We ran hybrid DFT (HSE06) on the Cl_O-F_O associate in baddeleyite (ZrO2) (charge -1, spin 1/2, on the O site with 3 Zr at a mean 2.09 Å and the O site with 3 Zr at a mean 2.09 Å, about C1 symmetry, nucleus: Zr with 7 O at 2.06 to 2.29 Å, 3.26 Å from the atom with the most spin) (remark: hardly checked against measurements for such a metal; this charge is never the stable one; much of the isotropic part may be the PAW potential's error; the isotropic part is numerically unsure by about 3 MHz; the orbital term is left out, and may be large; the isotropic part lacks core polarization) and found that its ⁹¹Zr isotropic hyperfine coupling constant is 16.2 MHz.